r2SCAN with HSE06 band edges run on TiSi on Si(110), with segregated C (remark: this method failed its lab check) finished: n-SBH = 0.46 eV, p-SBH = 0.66 eV
r2SCAN+rVV10 with HSE06 band edges run on ScNbO4(010) on top of AgTaF6(001) finished: valence band offset ΔEv (positive if lower in AgTaF6) = 0.84 eV, conduction band offset ΔEc (positive if lower in AgTaF6) = 0.78 eV